Simulation summary

SiO$_{2}$(101) (α-cristobalite, 4.9 single silanols/nm²), band of the rock of CH3 bonded to Al (mixed with the motion of the slab's own bonds; 2 modes per cell) at the reacting site after the step O-SiMe3* + AlMe2(OiPr) → O-AlMe(OiPr)* + SiMe4 (earlier: SiMe3(NMe2) binds at O-H and loses NMe2 as HNMe2), 1.6 nm² surface cell by DFT (PBEsol) (remark: not checked against measurements; the product may have lower forms; less sure, as it couples to atoms that were held) => integrated IR absorption intensity per cell, polarised along the surface normal 30 km/mol
gaseous GeClBr2, name: dibromochlorogermyl radical by binary-encounter-Bethe (BEB) theory on G0W0 levels//ωB97X-D3(BJ) (remark: not checked against measurements) => electron energy at the peak of the ionisation cross section 61 eV
cubic diamond (C), substitutional Ni ($\mathrm{Ni_{C}}$), charge -2, spin 1, about C3v symmetry, nucleus: C with 4 C at 1.53 to 1.55 Å, 3.92 Å from the atom with the most spin, mean of 6 alike by hybrid DFT (HSE06) => isotropic ¹³C hyperfine coupling constant 12.0 MHz, dipolar ¹³C hyperfine coupling constant T (A∥ = a$_{iso}$ + 2T) 1.18 MHz, local spin population from Voronoi analysis 0.018 electrons, s-projected spin magnetization within the atom's PAW sphere 0.003 electrons, p contribution to the site's PAW-sphere spin magnetisation 0.010 electrons
a shorted capacitor of polar (Pca21) Hf0.5Zr0.5O2 (001) between Mo(110) electrodes, 8 cation planes thick, ordered alloy, bcc Mo strained to fit the film, abrupt single-domain model, polarization counted from cubic fluorite, with 1/2 O removed for each outermost cation at its top interface, at the bottom electrode by PBEsol on r²SCAN+rVV10 geometries (remark: the same calculation in r2SCAN+rVV10 missed its lab check; includes any change in the interface's bonding) => n-type SBH difference between polarization states (away from minus toward the electrode) 0.00 eV
hydroxylated bixbyite In2O3(111), with 3.4 bridging OH per nm², reaction O-H* + InI3 → O-InI2* + HI (first ligand exchange), 1.78 nm² cell by r²SCAN+rVV10 => zero-point vibrational energy (ZPVE) correction to the adsorption energy of the reactant before it reacts 0.03 eV, ΔZPE of reaction (separated reactants → separated products) -0.11 eV
first intermediate in the aqueous cleavage of the Ge-O bond of GeF3-OSi(OH)3 (a cluster model of a silicate of Ge) by H2O2 (keeping its O-O bond), 3 further explicit waters, etchant at 1 mol/L, associative path; at this point: adduct by B3LYP-D4/C-PCM => length of the Ge–O bond to the leaving group 1.754 angstrom
substitutional Ti on the Ni site at the Σ7(321)[$\bar{1}$11] symmetric tilt grain boundary in CsCl-type NiAl, 1.09 solute atoms/nm² by PBEsol + Landauer transport (remark: the same calculation in r2SCAN missed its lab check on pure metals' clean boundaries; may not be converged) => impurity-induced excess boundary resistance (resistance × area) 0.189 fΩ m², resistance-area product 0.898 fΩ m², R̄ 48.5 %, Landauer–Büttiker conductance per unit area 0.5400 ×10¹⁵ S/m²
breaking of the Si-N bond by H$_{2}$PO$_{4}$⁻(aq) in SiN_x modeled as the cluster Si(NH$_{2}$)(OH)$_{2}$-N(SiH$_{3}$)$_{2}$, 3 additional explicit H₂O, etchant at 1 mol L⁻¹, associative reaction path by ωB97M-V/SMD//B3LYP-D4 (remark: this method missed its lab check) => electronic energy change from the isolated reactants to the product complex -80.9 kJ mol⁻¹
P diffusion along the coincidence interface of Cu(111) with N-terminated TiN(111), matched at 4:3 surface cells, rotated by 30°, TiN strained by -2.4% and -2.4% by DFT (r2SCAN) (remark: this method missed its lab check; an idealized interface) => segregation energy referenced to the solute's lowest-energy site in bulk Cu (negative values favor segregation) -0.22 eV
bare rutile TiO2(110), ordered monolayer of the alcohol C4H10O (R-OH → RO* + H*, R = butyl, H* on a surface anion), 3.49 molecules per nm², 2 per cell by rev-vdW-DF2 (remark: this kind of calculation missed its lab check; sensitive to the slab's thickness; protons moved, so the layer isn't quite the equation's product) => coating thickness t (highest atom of the surface before coating to highest atom of the monolayer, H ignored) 3.5 angstrom
ZnO, In incorporated on the Zn sublattice next to Ag incorporated on the Zn sublattice ($\mathrm{In_{Zn}}$–$\mathrm{Ag_{Zn}}$), charge +1, spin 1/2, about C1 symmetry, nucleus: Zn with 4 O at 1.95 to 1.99 Å, 3.05 Å from the atom with the most spin by hybrid DFT (HSE06) (remark: the sign means little, as η is near 1) => ⁶⁷Zn electric quadrupole coupling e²qQ/h -7.02 MHz, η$_{Q}$ 0.92
GaN, Li incorporated on the Ga sublattice next to In incorporated on the Ga sublattice ($\mathrm{Li_{Ga}}$–$\mathrm{In_{Ga}}$), charge 0, spin 1, about C1 symmetry, nucleus: Ga with 4 N at 1.92 to 1.94 Å, 1.94 Å from the atom with the most spin by PBEsol on HSE06 geometries (remark: the isotropic part lacks core polarization) => isotropic hyperfine parameter a(⁶⁹Ga) -35.5 MHz, anisotropic part (A∥ − a$_{iso}$)/2 of the ⁶⁹Ga hyperfine interaction 1.00 MHz
InP in F-43m, Cu on In's site at the In core of the perfect 60° dislocation, Burgers vector 1/2⟨110⟩, line along ⟨110⟩, glide plane (111), core structure: glide set, with a 5/7 ring and a single period, one defect per 16.7 Å of line by HSE06 on r²SCAN geometries (remark: the same calculation in r2SCAN missed its lab check in Si) => binding energy to the dislocation (positive = attractive) for a mid-gap Fermi level, charge state 0 at the core and -2 in the bulk 1.55 eV, segregation energy to the dislocation for charge state 0, sign chosen so that positive means attraction 2.05 eV, segregation energy to the dislocation for charge state -2, sign chosen so that positive means attraction 0.90 eV
intermediate species in the vapor-phase ligand exchange of ReCl$_{5}$ with BH$_{3}$ producing ReHCl$_{4}$ and BH$_{2}$Cl, triplet state, old and new bonds both present by ωB97X-D3(BJ) => relative entropy at 298 K and 1 bar (vs. separated reactants) -146.0 J/(mol K), Re···B separation in the additional bonding contact between the reactants 2.60 angstrom, MBO of the extra Re–B bond between the two reactants 0.22, sum of Hirshfeld atomic charges Σq over the fragment from reactant 1 0.14 e, total spin population on the atoms of the first reactant 1.98
InGaZnO$_{4}$ (space group R3m) doped with 1.4×10²¹ cm⁻³ Ce on 11.1% of the In sites, crystalline, Ga and Zn in distinct layers, ordered neutral dopants, lattice constants fixed at pristine r2SCAN values, SOC neglected by LAK on r²SCAN geometries (remark: the same calculation in HSE06 missed its lab check; dopant states pin the Fermi level, so the carrier count is an estimate) => Burstein–Moss shift of the undoped host at the same electron concentration in the rigid-band approximation 0.706 eV, m*$_{e}$,opt of the undoped host in the RBA at matched carrier density 0.348 m0, unscreened plasma energy of the undoped host in the rigid-band approximation at the same electron concentration 1.29 eV
MoN in Pnma, dissolved Li, rich limits set by the pure elements or spontaneous vacancies, ignoring other compounds by DFT (r2SCAN) (remark: not checked against measurements; the perfect host can distort, which makes this less sure; this route is in doubt) => equilibrium interstitial diffusion activation energy Q in the Mo-rich limit, measured from its lowest-energy site 5.92 eV, equilibrium interstitial diffusion activation energy Q in the N-rich limit, measured from its lowest-energy site 6.94 eV